We ran LAK on HfTiSiGe (Pmmm, no. 47) (remark: doubtful: it includes the strain energy of another functional's geometry) and found that its mixing energy relative to Ti2SiGe and Hf2SiGe in the Pmmm structure is 12.10 meV per atom.